DFT results

compound  space group  case  method  remark  ⁹¹Zr isotropic hyperfine coupling constant [MHz]
monoclinic ZrO2  -  chlorine–magnesium defect pair (Cl_O–Mg_Zr), charge 0, spin 1/2, on the O site with 3 Zr at a mean 2.09 Å, about C1 symmetry, nucleus: Zr with 6 O at 2.05 to 2.25 Å and 1 Cl at 2.67 Å, 5.1 Å from the atom with the most spin  r2SCAN on HSE06 geometries  this charge is never the stable one; the isotropic part is numerically unsure by about 3 MHz; the isotropic part lacks core polarization; in a test radical the isotropic part was over 25% off the all-electron value  -2.65
ordered Hf0.5Zr0.5O2  Pc  silicon–silicon defect pair (Si_Hf–Si_Hf), polar orthorhombic phase, Hf and Zr in alternate (001) planes, charge +1, spin 1/2, about C1 symmetry, nucleus: Zr with 7 O at 2.04 to 2.33 Å, 2.33 Å from the atom with the most spin  DD-PBE0 on HSE06 geometries  a lower, rearranged state exists; the isotropic part is numerically unsure by about 3 MHz; the isotropic part lacks core polarization  6.62